DFT results

formula; symmetry; system; method; result
Cd1 S2 Se1 Zn2; P3m1, #156; +2.4% (0001) biaxial strain; HSE06@PBE; computed min. direct gap 1.687 eV
Ga3 In1 Te4; P3m1, #156; -1% strain applied along the [1-100] axis; MACE-MPA-0+D3(BJ) (machine-learned potential); "strain energy per atom 0.531 meV per atom; stress along the uniaxial loading direction (positive for tension) -0.561 GPa"
Ba2 O6 Pb1 Ti1; Amm2, #38; -; DFT-r2SCAN; electron effective mass m* 0.48 m₀
O5 Ti1 W1; Pmn2₁, #31; -; DFT-PBE; electron effective mass m* 0.73 m₀
Cl6 Mg2 Zn1; C2/m, #12; -; MACE-MPA-0+D3(BJ) (machine-learned potential); E_form -1.8 eV per atom
AuCd; P-6m2; -; DFT-PBEsol; D(E) averaged from about 0.2 eV below to about 0.2 eV above E_F 0.316 states/eV per atom
wurtzite SnC; P6₃mc, #186; +1.5% (0001) biaxial strain, out-of-plane dimension fixed; PBE0@PBE; computed bandgap energy 2.0 eV
As2 Ca1 Cd2; P-3m1, #164; -; PET-MAD-S 1.6 (machine-learned potential); "stiffness matrix element C44 25.80 GPa; Poisson's ratio (Hill) 0.258; longitudinal acoustic velocity (polycrystalline average) 4.031 km/s; S-wave velocity of the polycrystalline material 2.303 km/s; elastic Debye temperature θ_D 263.4 K"
O5 Sn1 W1; Pm, #6; -2.4% strain applied along the [001] axis; DFT-PBE; "longest W–neighbour distance in the first coordination sphere 2.043 Å; average lateral strain 0.354 %"
Al3Ag; Pm-3m; -; DFT-PBE; computed bandgap energy 0.0 eV
Al2 In1 Sb3; Imm2, #44; -; DFT-r2SCAN; volume per atom 31 Å3/atom
Zn3S2Se; I-4m2; -1% biaxial strain in the (001) plane; DFT-r2SCAN; "directional harmonic mean hole mass ⟨1/m_h*⟩⁻¹ 0.368 m₀; strain energy per atom 1.290 meV per atom; direction-averaged in-plane stress σ_ip (positive for tension) -0.954 GPa"